{"formula": "Co5PdAl6", "sg": "Cmmm", "case": "+1.5% uniaxial strain along [010], other dimensions held", "xc": "r2SCAN meta-GGA", "net magnetic moment μ [μ_B/atom]": 0.21}
{"formula": "CsMnVF6", "sg": "P-31c", "xc": "r2SCAN meta-GGA", "net magnetic moment μ [μ_B/atom]": 0.78}
{"formula": "Ba3FeTa2O9", "sg": "P-3m1", "case": "+1.5% biaxial strain in the (0001) plane", "xc": "r2SCAN+rVV10", "net magnetic moment μ [μ_B/atom]": 0.27}
{"formula": "CrFe2Ni5", "sg": "I4/mmm", "xc": "optB86b-vdW", "remark": "doubtful", "net magnetic moment μ [μ_B/atom]": 0.64}
{"formula": "Au5Co", "sg": "Cmmm", "case": "moments aligned ferromagnetically", "xc": "N12", "net magnetic moment μ [μ_B/atom]": 0.25}
{"formula": "Mn3CoNi4", "sg": "P4/mmm", "case": "+3% biaxial strain in the (001) plane", "xc": "DFT (PBEsol)", "net magnetic moment μ [μ_B/atom]": 1.12}
{"formula": "TiCo", "sg": "P4/mmm", "case": "fixed TiIr cell", "xc": "DFT-LDA", "net magnetic moment μ [μ_B/atom]": 0.00}
{"formula": "FeCo6Ga3", "sg": "P21/m", "case": "+3% uniaxial deformation along [100]", "xc": "DFT (PBEsol)", "net magnetic moment μ [μ_B/atom]": 0.92}
{"formula": "LuFe10P2", "sg": "P4/nmm", "xc": "DFT (PBE)", "net magnetic moment μ [μ_B/atom]": 1.51}
{"formula": "Cr4SnS8", "sg": "F-43m", "case": "parallel spin configuration", "xc": "DFT-LDA", "net magnetic moment μ [μ_B/atom]": 0.88}
{"formula": "Co3Pt2Ni3", "sg": "R-3m", "xc": "r2SCAN meta-GGA", "net magnetic moment μ [μ_B/atom]": 1.13}
{"formula": "Ba2RuCoO6", "sg": "Fm-3m", "xc": "WC", "net magnetic moment μ [μ_B/atom]": 0.53}